* α-cristobalite SiO2(101) with 4.9 single silanols per nm², N atom (in C4H12N2Si; bonded to 2 C and Si; N-C 1.38 to 1.46 Å, N-Si 1.74 Å) of the adsorbed product of the step O-SiH(NMe2)2* + H → O-SiH(NMe2)(NMeCH2)* + H2 (earlier: SiH(NMe2)3 binds at O-H and loses NMe2 as HNMe2), coverage 0.61 per nm²: PBEsol ΔSCF on r2SCAN+rVV10 geometries (remark: not checked against measurements; the product may have lower forms) N 1s core-level shift relative to N bonded to 2 C and Si in gas-phase SiH(NMe2)3 1.08 eV
* bare (0001) face of beta-Si3N4, N atom (bonded to 2 C and Si, and to Si of the surface) of intact adsorbed SiMe3(NMe2), at a coverage of 0.67/nm²: HSE06 ΔSCF on r2SCAN+rVV10 geometries (remark: not checked against measurements; the surface is metastable, as it has a lower form; at best metastable, as a reacted form is lower) E_B(N 1s) − E_B(N 1s of N bonded to 2 C and one Si in SiMe3(NMe2) gas) 2.06 eV